{"formula": "InY6Li", "sg": "P-6m2", "xc": "vdW-DF2", "lowest Γ-point phonon frequency excluding acoustic modes (imaginary reported as negative) [cm⁻¹]": -47.66}